Computed values

tetragonal Ag2InBSe4 (No. 82) / HSE06 / a-axis length 5.938 angstrom / lattice parameter c 10.69 angstrom
(11-20)-oriented hexagonal CaCuAs surface (No. 187), t_film = 6.1 Å / mBEEF (remark: doubtful: it includes the strain energy of another functional's geometry) / surface energy σ 1.01 J/m^2
Bi5Se8 (F-43m) / LDA / enthalpy of formation -0.17 eV atom⁻¹
LiBa2AgP2 (P-6m2), (11-20) surface, 11.1 Å film / r²SCAN+D3(BJ)-ATM+SOC (remark: doubtful: it includes the strain energy of another functional's geometry) / surface energy σ 0.93 J/m^2